With rVV10, we obtain for tetragonal Zn$_2$LaPtGa (I4mm) a density of states N(E) averaged over approximately E$_F$ ± 0.2 eV of 0.648 states/eV per atom.
With rev-vdW-DF2, we obtain for Mn2InGa (P4/mmm) a density of states N(E) averaged over approximately E$_F$ ± 0.2 eV of 0.477 states/eV per atom, an avg. Fermi velocity v$_F$ of 3.969 10⁵ m/s, a spin polarization around the Fermi energy of -23.79 % and a highest spin moment of any atom of 2.517 μB.
Calculations on Zr2SiAsTe2 (P-4m2) with DFT (LDA) yield a density of states N(E) averaged over approximately E$_F$ ± 0.2 eV of 0.272 states/eV per atom.
With DFT (LDA), we obtain for ZrS (P4/nmm) (-1% biaxial strain in the (001) plane) a density of states N(E) averaged over approximately E$_F$ ± 0.2 eV of 0.656 states/eV per atom, an avg. Fermi velocity v$_F$ of 5.012 10⁵ m/s, a strain energy per atom of 4.022 meV atom⁻¹ and an average in-plane stress (tensile positive) of -3.687 GPa.
With DFT-PBEsol, we obtain for rhombohedral YTaC$_2$ (R$\bar{3}$m) a density of states N(E) averaged over approximately E$_F$ ± 0.2 eV of 0.171 states/eV per atom, an avg. Fermi velocity v$_F$ of 5.166 10⁵ m/s, a polycrystalline shear modulus in the Voigt-Reuss-Hill approximation of 161.8 GPa, a Young's modulus E in the Hill approximation of 391.6 GPa, an elastic stiffness constant C$_{11}$ of 433.7 GPa and an elastic stiffness constant C$_{12}$ of 105.8 GPa.
Calculations on TiWAlC (P-3m1) with WC yield a density of states N(E) averaged over approximately E$_F$ ± 0.2 eV of 0.343 states/eV per atom.
With r2SCAN+rVV10, we obtain for ZrNi2Si2 (I4/mmm) (-1.5% biaxial strain in the (110) plane) a density of states N(E) averaged over approximately E$_F$ ± 0.2 eV of 0.531 states/eV per atom, a strain energy per atom of 6.531 meV atom⁻¹ and an average in-plane stress (tensile positive) of -5.266 GPa.
Calculations on rhombohedral Ba$_2$RhPd (R3m) (under uniaxial strain of +0.75% in the [1$\bar{1}$00] direction) with HISS+SOC yield a density of states N(E) averaged over approximately E$_F$ ± 0.2 eV of 0.520 states/eV per atom, an avg. Fermi velocity v$_F$ of 3.510 10⁵ m/s, a strain energy per atom of 0.250 meV atom⁻¹ and a σ (uniaxial, tension positive) of 0.274 GPa.
Calculations on trigonal Ce$_2$O$_2$Te (P$\bar{3}$m1) with TM yield a density of states N(E) averaged over approximately E$_F$ ± 0.2 eV of 1.624 states/eV per atom, a spin polarization around the Fermi energy of 96.68 % and a highest spin moment of any atom of 0.890 μB.
With PBEsol+SOC, we obtain for cubic Gd$_3$ScN (Pm$\bar{3}$m) a density of states N(E) averaged over approximately E$_F$ ± 0.2 eV of 1.226 states/eV per atom, a highest spin moment of any atom of 6.864 μB and a largest absolute orbital contribution to an atom's magnetic moment of 0.032 μB.
Calculations on orthorhombic Ti$_2$Ru$_5$Ir (Amm2) with DFT-PBEsol yield a density of states N(E) averaged over approximately E$_F$ ± 0.2 eV of 1.089 states/eV per atom, a polycrystalline shear modulus in the Voigt-Reuss-Hill approximation of 105.8 GPa, a Young's modulus E in the Hill approximation of 282.1 GPa, a ν$_{VRH}$ of 0.333, a longitudinal sound velocity v$_l$ (polycrystalline) of 5.957 km/s and a speed of sound (shear waves, polycrystal) of 2.981 km/s.
Calculations on tetragonal Ti$_3$Pt$_4$ (I4/mmm) with LDA (VWN) yield a density of states N(E) averaged over approximately E$_F$ ± 0.2 eV of 0.783 states/eV per atom.
Calculations on orthorhombic Re$_5$Ga (Cmmm) (biaxial ε$_∥$ = +3%, (100) plane) with DFT-HSE06 yield a density of states N(E) averaged over approximately E$_F$ ± 0.2 eV of 0.647 states/eV per atom, a strain energy per atom of 31.46 meV atom⁻¹ and an average in-plane stress (tensile positive) of 10.41 GPa.
With DFT-HSE06, we obtain for orthorhombic Ti$_3$Co (Immm) a density of states N(E) averaged over approximately E$_F$ ± 0.2 eV of 0.776 states/eV per atom and an avg. Fermi velocity v$_F$ of 3.359 10⁵ m/s.
With DFT-HSE06, we obtain for hexagonal Ca$_2$PtAuP$_2$ (P$\bar{6}$m2) (biaxial ε$_∥$ = +3%, (001) plane) a density of states N(E) averaged over approximately E$_F$ ± 0.2 eV of 0.155 states/eV per atom, a strain energy per atom of 14.94 meV atom⁻¹ and an average in-plane stress (tensile positive) of 3.948 GPa.
Calculations on hexagonal SrPtCu$_4$ (P$\bar{6}$m2) with HISS+SOC yield a density of states N(E) averaged over approximately E$_F$ ± 0.2 eV of 0.245 states/eV per atom.